DFT results

When Ba4GeP (P4/mmm) is calculated with DFT-r2SCAN (remark: without LO-TO splitting), the maximum zone-center phonon frequency (no LO-TO splitting) is 187 cm^-1.
We ran DFT-r2SCAN on GaAl5As6 (P-4m2) (remark: without LO-TO splitting) and found that its maximum zone-center phonon frequency (no LO-TO splitting) is 397 cm^-1.
When Be2HgZnSe4 (Cm) (+5.4% shear strain between [100] and [010]) is calculated with DFT-PBEsol (remark: without LO-TO splitting), the maximum zone-center phonon frequency (no LO-TO splitting) is 509 cm^-1.
We ran MACE-MPA-0 (machine-learned potential) on Sn3AuN (Pm-3m) (remark: without LO-TO splitting) and found that its maximum zone-center phonon frequency (no LO-TO splitting) is 106 cm^-1.
We ran DFT-PBEsol on Y3AlO (Pm-3m) (remark: without LO-TO splitting) and found that its maximum zone-center phonon frequency (no LO-TO splitting) is 431 cm^-1.
When stannite Cu2HgSnSe4 (I-42m) is calculated with PET-OMat-S (machine-learned potential) (remark: without LO-TO splitting), the maximum zone-center phonon frequency (no LO-TO splitting) is 213 cm^-1.
We ran BEEF-vdW on TiOsTl2 (F-43m) (remark: without LO-TO splitting) and found that its maximum zone-center phonon frequency (no LO-TO splitting) is 128 cm^-1.
When CdGa2SiO6 (P-3m1) is calculated with SevenNet-l3i5+D3(BJ) (machine-learned potential) (remark: without LO-TO splitting), the maximum zone-center phonon frequency (no LO-TO splitting) is 777 cm^-1.
We ran DFT-HSE06 on tellurium (Te) (R-3) (at a pressure of 1.5 GPa) (remark: without LO-TO splitting) and found that its maximum zone-center phonon frequency (no LO-TO splitting) is 149 cm^-1. In experiments on Te (phase not stated) at ambient pressure, the highest zone-centre phonon is 142 cm⁻¹ (single crystal, 300 K, transverse mode, E perpendicular to c, infrared reflectivity oscillator fit).
We ran DFT-r2SCAN on K2SeI4 (I4/mmm) (+3.38% shear strain between [001] and [110]) (remark: without LO-TO splitting) and found that its maximum zone-center phonon frequency (no LO-TO splitting) is 142 cm^-1.
We ran DFT-PBEsol on TaRu3Al2 (P4/mmm) (remark: without LO-TO splitting) and found that its maximum zone-center phonon frequency (no LO-TO splitting) is 382 cm^-1.
When SrCa2As2 (P-3m1) (-1.2% biaxial strain in the (0001) plane) is calculated with DFT-PBEsol (remark: without LO-TO splitting), the maximum zone-center phonon frequency (no LO-TO splitting) is 222 cm^-1.
We ran DFT-r2SCAN on B7P4Sb3 (R3m) (remark: without LO-TO splitting) and found that its maximum zone-center phonon frequency (no LO-TO splitting) is 793 cm^-1.
We ran MACE-MPA-0 (machine-learned potential) on Ti4AuAsO2 (P-6m2) (remark: doubtful: it relaxed to a cell whose proportions differ from the given one's by over 8%; without LO-TO splitting) and found that its maximum zone-center phonon frequency (no LO-TO splitting) is 308 cm^-1.
When BaMgCu2P2 (P-3m1) (+1% biaxial strain in the (11-20) plane, other dimensions held) is calculated with DFT-r2SCAN (remark: without LO-TO splitting), the maximum zone-center phonon frequency (no LO-TO splitting) is 263 cm^-1.
When Mn2OsSi (Pmmm) (+1.2% biaxial strain in the (100) plane) is calculated with DFT-r2SCAN (remark: doubtful; without LO-TO splitting), the maximum zone-center phonon frequency (no LO-TO splitting) is 328 cm^-1.